At the r2SCAN level, monoclinic Ag1 O6 Tl1 V2 (C2/c) shows a mean atoms-in-molecules (AIM) charge on Tl of 0.85 e, a mean atoms-in-molecules (AIM) charge on Ag of 0.81 e, a mean atoms-in-molecules (AIM) charge on V of 2.24 e and a mean atoms-in-molecules (AIM) charge on O of -1.02 e.
At the r2SCAN level, Li2La2Si3 (Cmcm) shows a mean atoms-in-molecules (AIM) charge on Li of 0.84 e, a mean atoms-in-molecules (AIM) charge on La of 1.40 e and a mean atoms-in-molecules (AIM) charge on Si of -1.49 e.
At the r2SCAN level, hexagonal Se1 Zr2 (P6₃/mmc) shows a mean atoms-in-molecules (AIM) charge on Zr of 0.65 e and a mean atoms-in-molecules (AIM) charge on Se of -1.30 e.
At the r2SCAN level, tetragonal Hf1 Nb2 (I4/mmm) shows a mean atoms-in-molecules (AIM) charge on Hf of 0.71 e and a mean atoms-in-molecules (AIM) charge on Nb of -0.36 e.
According to r2SCAN, tetragonal Ir1 Ru5 W2 (I4/mmm) has a mean atoms-in-molecules (AIM) charge on W of 1.01 e, a mean atoms-in-molecules (AIM) charge on Ru of -0.25 e and a mean atoms-in-molecules (AIM) charge on Ir of -0.79 e.
According to r2SCAN+rVV10, monoclinic In1 La1 Se4 Sr2 (P2/m) has a mean atoms-in-molecules (AIM) charge on Sr of 1.50 e, a mean atoms-in-molecules (AIM) charge on La of 1.84 e, a mean atoms-in-molecules (AIM) charge on In of 0.57 e and a mean atoms-in-molecules (AIM) charge on Se of -1.35 e.
According to r2SCAN+U, orthorhombic Fe1 Mg6 Ni1 O8 (Pmmm) has a mean atoms-in-molecules (AIM) charge on Mg of 1.75 e, a mean atoms-in-molecules (AIM) charge on Ni of 1.24 e, a mean atoms-in-molecules (AIM) charge on Fe of 1.39 e and a mean atoms-in-molecules (AIM) charge on O of -1.64 e.
According to r2SCAN, La8GaAl2 (C2/m) has a mean atoms-in-molecules (AIM) charge on La of 0.65 e, a mean atoms-in-molecules (AIM) charge on Ga of -1.81 e and a mean atoms-in-molecules (AIM) charge on Al of -1.69 e.
According to r2SCAN+rVV10, triclinic C₄H₆N₂O₄ (P-1) has a mean atoms-in-molecules (AIM) charge on C of 1.42 e, a mean atoms-in-molecules (AIM) charge on H of 0.30 e, a mean atoms-in-molecules (AIM) charge on O of -1.21 e and a mean atoms-in-molecules (AIM) charge on N of -1.32 e.
According to r2SCAN, tetragonal B1 Co2 Ge1 Y1 (I4mm) has a mean atoms-in-molecules (AIM) charge on Y of 1.72 e, a mean atoms-in-molecules (AIM) charge on Co of -0.26 e, a mean atoms-in-molecules (AIM) charge on Ge of -0.59 e and a mean atoms-in-molecules (AIM) charge on B of -0.61 e.
At the r2SCAN+rVV10 level, monoclinic C₁₆H₁₆N₆O₈ (C2) shows a mean atoms-in-molecules (AIM) charge on C of 0.32 e, a mean atoms-in-molecules (AIM) charge on H of 0.27 e, a mean atoms-in-molecules (AIM) charge on O of -0.73 e and a mean atoms-in-molecules (AIM) charge on N of -0.61 e.
According to r2SCAN, orthorhombic Ag6 Mg5 Ni1 (Immm) has a mean atoms-in-molecules (AIM) charge on Mg of 1.56 e, a mean atoms-in-molecules (AIM) charge on Ni of -0.10 e and a mean atoms-in-molecules (AIM) charge on Ag of -1.28 e.